Computed values

PBEsol run on ordered Ge0.875Si0.125 in Cm, no. 8, +6.75% [100]/[010] shear strain finished: strain energy = 13.11 meV atom⁻¹, shearing stress = 2.760 GPa
PBEsol run on Nb4VC2N3 in P-6m2, no. 187 finished: C33 = 795.6 GPa, C44 = 143.1 GPa, ν (Hill average) = 0.262, polycrystalline longitudinal elastic wave velocity vl = 8.472 km s⁻¹, polycrystalline shear wave velocity = 4.814 km s⁻¹, elastic-constant Debye temperature TD = 728.3 K
SOGGA run on CaNiN in P42/mmc finished: softest optical mode frequency at q = 0 (negative if unstable) = 121.3 cm-1
N12 run on NbGeP in P4/nmm, no. 129 finished: E_form = -0.69 eV/atom
PET-OMAD-S (machine-learned potential) run on Nb4Mo in I4/m, no. 87 (remark: without LO-TO splitting) finished: ω_max(Γ) = 212 cm-1
vdW-DF2 run on YTeI in P4/nmm, no. 129 finished: mean atomic volume = 35.2 Å³ per atom
HSE06 run on CsMg4SbBi2 in P4/mmm, no. 123 finished: calculated electronic band gap = 1.31 eV
MACE-MPA-0 (machine-learned potential) run on MnSi4 in Im-3m, no. 229 finished: softest optical mode frequency at q = 0 (negative if unstable) = -113.8 cm-1
rev-vdW-DF2 run on HfCrPt4 in Pmmm, on the lattice of HfMoPt4 finished: net magnetic moment μ = 0.35 μ_B/atom
r2SCAN run on BaAgP in P-6m2, no. 187, -4.5% axial strain along [0001] at fixed cross-section finished: calculated electronic band gap = 0.40 eV
HSE06 run on BaPtAl6 in P4/mmm (remark: doubtful: it includes the strain energy of another functional's geometry) finished: E_form = -0.56 eV/atom
PBEsol+SOC run on Mg4RhAg in P4/mmm finished: DOS near EF (about ±0.2 eV) = 0.284 states/eV per atom